First-principles data

Within r²SCAN+rVV10, K$_{3}$Pb$_{2}$NpTe$_{6}$ (space group C2/m) is found to have a Fermi-level DOS projected onto Pb 6s orbitals (per eV per Pb atom) of 0.27, a Fermi-level DOS projected onto Pb 6p orbitals (per eV per Pb atom) of 0.025, a Fermi-level DOS projected onto Np 6d orbitals (per eV per Np atom) of 0.12, a Fermi-level DOS projected onto Np 5f orbitals (per eV per Np atom) of 0.46, a Fermi-level DOS projected onto Te 5s orbitals (per eV per Te atom) of 0.002 and a Fermi-level DOS projected onto Te 5p orbitals (per eV per Te atom) of 0.57.

Li$_{9}$Mg$_{3}$(PO$_{4}$)$_{4}$F$_{3}$ (space group P6$_{3}$) was studied in HSE06 hybrid DFT, where its theoretical E$_{g}$ equals 7.68 eV.